First-principles data

amorphous GaZnO_x (Ga/Zn = 2/1), Ga atom (bonded to 4 O; 3.32 Å from the defect) at an O vacancy holding one H (charge +1; as H on metal; the missing O was bonded to 2 Ga and 2 Zn; nearest metals Ga at 1.8 Å, Zn at 2.1 Å, Ga at 2.4 Å, Zn at 2.6 Å and Ga at 3.4 Å) / DFT (r2SCAN) (remark: not checked against measurements; a learned potential made the glass; without the cell's charged background, about 0.2 eV higher per unit of positive charge; with the core hole its sign may differ) / initial-state ΔBE(Ga 1s) vs. the Ga mean in the defect-free film: 0.33 eV / defect-induced initial-state shift in the Ga 1s binding energy of the same atom: 0.08 eV
a-TiO2 with an OH site density of 4.1 sites/nm², reaction O-H* + MoCl5 → O-MoCl4* + HCl, 1.46 nm² of surface per supercell / optB88-vdW//r²SCAN+rVV10 (remark: not checked against measurements; one patch of a glass that a learned potential made) / ΔE_r for forming the adsorbed products from the non-interacting reactants: -1.73 eV / ΔE, separated reactants → separated products: -1.32 eV / energy of desorption of the volatile product: 0.41 eV
aqueous-phase ligand substitution [Cu(H2O)6]²⁺ + HS⁻ → [Cu(HS)(H2O)4]⁺ + 2 H2O, ligand, in any protonation state: sulfide / r²SCAN-D4/SMD//B3LYP-D4 with 12 explicit outer waters (remark: the same calculation in ωB97M-V/SMD missed its lab check; the method's mean absolute error on like measurements is 1.9 log units) / log₁₀ K_bind (25 °C): 9.3
amorphous 1:3:2 indium-gallium-zinc oxide, O atom (bonded to 2 Ga and 1 Zn; 2.63 Å from the defect) at an O vacancy holding one H (charge +1; as H on metal; the missing O was bonded to 2 Ga and 1 Zn; nearest metals Ga at 1.7 Å, Zn at 1.9 Å, Ga at 2.1 Å, Ga at 2.9 Å and In at 3.5 Å) / DFT (r2SCAN) (remark: not checked against measurements; a learned potential made the glass; without the cell's charged background, about 0.2 eV higher per unit of positive charge; with the core hole its sign may differ) / initial-state ΔBE(O 1s) vs. the O mean in the defect-free film: -0.06 eV / defect-induced initial-state shift in the O 1s binding energy of the same atom: -0.19 eV
pristine bixbyite-type Y2O3(111), O atom (in ClMoO2; bonded to Mo, and to Y of the surface) of reacted MoO2Cl2 (split into ClMoO2 (on O and Y) and Cl (on Y)), areal coverage of 0.52 per square nanometer / r²SCAN+rVV10 (remark: other products may be lower) / d(O–Mo): 1.76 Å / oxygen–yttrium bond distance to the surface: 2.43 Å / height h above the top non-H atom of the adsorbate-free slab: 1.4 Å
amorphous 2:1:1 indium-gallium-zinc oxide, Zn atom (bonded to 4 O; 3.50 Å from the defect) at an O vacancy (charge +2; the missing O was bonded to 2 In, 1 Ga and 1 Zn; nearest metals Zn at 2.2 Å, Ga at 2.4 Å, In at 2.4 Å, In at 2.6 Å and Zn at 3.5 Å) / HSE06 on r²SCAN geometries (remark: such values missed their lab check; a learned potential made the glass) / ⁶⁷Zn NQCC (C_Q): 20.3 MHz
amorphous HfO2 with no terminating surface groups, reaction [C4H9S]* + MoCl5 → Cl* + [C4H9S]MoCl4 at a full inhibitor layer of butanethiol (bound by BuSH → C4H9S* + H*; 0.8 per nm²), 1.19 nm² of surface per supercell / r²SCAN+rVV10 (remark: one patch of a glass that a learned potential made) / Bader partial charge on the reacting Hf atom in the transition-state structure: 2.69 e / Bader partial charge on the reacting S atom in the transition-state structure: -0.38 e / Bader partial charge on the reacting Mo atom in the transition-state structure: 2.02 e / Bader partial charge on the reacting Cl atom in the transition-state structure: -0.54 e
a-Al2O3 with an OH site density of 7.2 sites/nm², reaction C3H9Si* + H2 → C3H10Si + H* at a full inhibitor layer of (diethylamino)trimethylsilane (bound by SiMe3(NEt2) + H* → SiC3H9* + C4H11N; 2.7 per nm²), 1.11 nm² slab cell, gas phase at 10 Pa / transition-state theory on rev-vdW-DF2//r²SCAN+rVV10 (remark: r2SCAN+rVV10 missed its lab check on layers' densities and losses; one patch of a glass that a learned potential made; the slab has a lower form; with estimated vibrations) / log10[k(250 °C)/s⁻¹] for the adsorbed precursor state reacting: -11.3
C49 HfSi2 (Cmcm), r2SCAN structure, axes c < a < b / PBEsol + Boltzmann transport with a constant mean free path (remark: the same calculation in r2SCAN missed its lab check; so anisotropic that a polycrystal's value can lie far from the mean) / ordinary Hall coefficient R_0 at 295 K in a weak field parallel to a (negative for electron-like carriers): -19.1 ×10⁻¹⁰ m³/C / ordinary Hall coefficient R_0 at 295 K in a weak field parallel to b (negative for electron-like carriers): -6.25 ×10⁻¹⁰ m³/C / low-field ordinary Hall coefficient R_H at 295 K for B ∥ c: -20.3 ×10⁻¹⁰ m³/C / orientationally averaged weak-field ordinary Hall coefficient at 295 K: -15.2 ×10⁻¹⁰ m³/C
decomposition of adsorbed BN to B and N adatoms over Ru/Si-terminated RuSi(110) (CsCl prototype) / harmonic transition-state theory on rev-vdW-DF2 (remark: this method missed its lab check on barriers; the surface itself rearranges; only an estimate, as no saddle converged) / log₁₀ of the forward rate constant k_f (s⁻¹) at 200 °C: -1.7 / log₁₀ of the forward rate constant k_f (s⁻¹) at 300 °C: 0.8 / log₁₀ of the forward rate constant k_f (s⁻¹) at 400 °C: 2.6 / log10 of the reverse rate coefficient in s⁻¹ per surface site at 300 °C, for unit coverages of the reacting species: 8.5
cyclo[CH(SiCl3)CHCHCHCH](ads) → cyclo[CH(SiCl2)CHCHCHCH](ads) + Cl(ads) over Si-terminated Mo3Si (110) / rev-vdW-DF2 (remark: not checked against measurements) / reaction energy E_rxn, non-interacting separate adsorbates: -1.55 eV
amorphous InGaO_x (In/Ga = 2/1), metal with a share of the trapped electrons at an O vacancy (charge 0) / r²SCAN ΔSCF (remark: not checked against measurements; a learned potential made the glass; some sites may ionize in a larger cell; some sites include a lasting rearrangement of the glass) / In 3d ⟨ΔE_b⟩ over 10 In sites (zero at the mean In binding energy of the film without defects): -0.39 eV / In 3d BE shift vs. the defect-free film's In mean (lowest of 10 In sites): -0.75 eV / In 3d binding energy minus its mean over In atoms in the defect-free film, highest of 10 sites where the atom in question is In: 0.03 eV / 1σ spread of the In 3d core-level binding-energy shift over 10 sites where that atom is In: 0.26 eV / site-averaged In 3d CLS in 4-fold oxygen coordination (5 sites, site BE minus mean In BE in the defect-free film): -0.45 eV / site-averaged In 3d CLS in 5-fold oxygen coordination (4 sites, site BE minus mean In BE in the defect-free film): -0.38 eV
gas-phase reaction MoCl3(NMe2)2 → MoCl3(NMe2) + NMe2 / a collision-limit estimate on PBE0-D3(BJ) (remark: not checked against measurements) / upper-limit estimate of log10(k_∞ / s⁻¹) at T = 200 °C: -0.3 / upper-limit estimate of log10(k_∞ / s⁻¹) at T = 300 °C: 3.1 / upper-limit estimate of log10(k_∞ / s⁻¹) at T = 400 °C: 5.5
perovskite SrTiO3 with 1 Sc for Ti and 1 Nb for Ti in 4 formula units, lowest arrangement found, stress-free, space group P1, pseudocubic axes a ≤ b ≤ c / r²SCAN+rVV10 (remark: not checked against measurements; functionals disagree on how polar it is; the cell is polar, so this may be a frozen ferroelectric's response; omits the quantum motion that keeps real SrTiO3 non-polar; includes local shifts around the defects) / ionic contribution to the polarization based on formal charges: 7.6 μC cm⁻²
carbon interstitial at the coincident-site interface joining the tetragonal polymorph of MoSi2(110) to the N-terminated TiN(111) face, areal solute density 1/0.71 nm⁻², commensurate 4:9 surface cells, θ = 0.1°, ε(TiN) = 0.9%, 0.6% / DFT (r2SCAN) (remark: this method missed its lab check; an idealized interface, with no sites tried inside the TiN; the fracture surfaces are metastable) / ΔW_sep per solute atom (Rice-Wang), solute on the MoSi2 fracture surface, negative for embrittlement: -0.71 eV / segregation-induced change in W_sep per unit area (solute staying on the MoSi2 fracture surface): -0.16 J m⁻²
the gas-phase dissociation Co(CO)2(NO)(N2) → Co(CO)2(NO) + N2 / PBE0-D3(BJ)//ωB97X-D3(BJ) (remark: not checked against measurements) / dissociation energy at 0 K: 0.57 eV